Computed values

CuAuF6 [No. 14]
functional: DFT-r2SCAN
single-axis rms displacement u_rms (Cu, 298 K): 0.080 angstrom
single-axis rms displacement u_rms (Au, 298 K): 0.077 angstrom
single-axis rms displacement u_rms (F, 298 K): 0.121 angstrom

Mg2CdZn2S5 [No. 119]
functional: DFT-r2SCAN
single-axis rms displacement u_rms (Mg, 298 K): 0.113 angstrom
single-axis rms displacement u_rms (Cd, 298 K): 0.126 angstrom
single-axis rms displacement u_rms (Zn, 298 K): 0.109 angstrom
single-axis rms displacement u_rms (S, 298 K): 0.104 angstrom

BaRhTeO6 [No. 149]
functional: DFT-r2SCAN
single-axis rms displacement u_rms (Ba, 298 K): 0.095 angstrom
single-axis rms displacement u_rms (Rh, 298 K): 0.070 angstrom
single-axis rms displacement u_rms (Te, 298 K): 0.070 angstrom
single-axis rms displacement u_rms (O, 298 K): 0.096 angstrom

Sn4S5 [I4/m]
functional: r2SCAN+rVV10
single-axis rms displacement u_rms (Sn, 298 K): 0.112 angstrom
single-axis rms displacement u_rms (S, 298 K): 0.125 angstrom